First-principles data

crystal  method  C-H distance in the transition state (breaking bond) [Å]  magnitude of the transition state's imaginary frequency (rigid slab) [cm-1]  net Bader charge on the adsorbate in the transition state [e]  zero-point correction to the forward barrier [eV]
*CH3C(CH)CH3 → *CH3C(C)CH3 + *H over Ru(10-15)  rev-vdW-DF2  1.52  750  -0.50  -0.11